When Sr₂RuNbO₆ (I4/m) is calculated with MACE-MPA-0 (machine-learned potential) (remark: without LO-TO splitting), the highest optical phonon frequency at Γ is 683 cm^-1.

When Si₂CGe (I4̄2d) is calculated with PET-MAD-S 1.6+D3(BJ) (machine-learned potential) (remark: without LO-TO splitting), the highest optical phonon frequency at Γ is 680 cm^-1.

We ran PBE on R8 Si (at 5 GPa) (remark: without LO-TO splitting) and found that its highest optical phonon frequency at Γ is 506 cm^-1. When Si (diamond, Fd-3m) at ambient pressure is measured, the highest zone-centre phonon is 520.2 cm⁻¹ (single crystal, 298 K, Raman scattering).

We ran MACE-MPA-0 (machine-learned potential) on La2TiScO6 (P4/mmm) (remark: without LO-TO splitting) and found that its highest optical phonon frequency at Γ is 674 cm^-1.

When HfN (P6₃/mmc) (-3% biaxial strain in the (0001) plane, other dimensions held) is calculated with PET-MAD-S 1.6 (machine-learned potential) (remark: without LO-TO splitting), the highest optical phonon frequency at Γ is 665 cm^-1.

When a 2D sheet of InS (on the lattice of InSe) is calculated with LDA (remark: without LO-TO splitting), the highest optical phonon frequency at Γ is 271 cm^-1.

When CuAu-ordered GaP₀.₅As₀.₅ is calculated with PBE (remark: without LO-TO splitting), the highest optical phonon frequency at Γ is 331 cm^-1.

We ran SevenNet-0 (machine-learned potential) on AgCuAl₂ (Cm) (remark: without LO-TO splitting) and found that its highest optical phonon frequency at Γ is 308 cm^-1.

When GePSe₃ (P2₁/c) is calculated with PET-OMAD-S (machine-learned potential) (remark: without LO-TO splitting), the highest optical phonon frequency at Γ is 465 cm^-1.

We ran PET-OMat-S (machine-learned potential) on CaMg4Yb (P-6m2) (remark: without LO-TO splitting) and found that its highest optical phonon frequency at Γ is 312 cm^-1.

When RbAuTe2 (P63/mmc) is calculated with MACE-MPA-0 (machine-learned potential) (remark: without LO-TO splitting), the highest optical phonon frequency at Γ is 128 cm^-1.

When MnCoPt₃Ni₃ (P4̄m2) is calculated with SevenNet-l3i5 (machine-learned potential) (remark: without LO-TO splitting), the highest optical phonon frequency at Γ is 254 cm^-1.

We ran PET-OMat-S (machine-learned potential) on Cd₅HgS₆ (P3m1) (remark: without LO-TO splitting) and found that its highest optical phonon frequency at Γ is 280 cm^-1.

We ran PET-OMAD-S (machine-learned potential) on TaPtSi₂ (P4/mmm) (remark: without LO-TO splitting) and found that its highest optical phonon frequency at Γ is 347 cm^-1.

When NiTe (P6₃/mmc) (on the lattice of PdTe) is calculated with PBEsol (remark: without LO-TO splitting), the highest optical phonon frequency at Γ is 108 cm^-1.

We ran PBEsol on Mg4HfSnO8 (P2/m) (remark: without LO-TO splitting) and found that its highest optical phonon frequency at Γ is 715 cm^-1.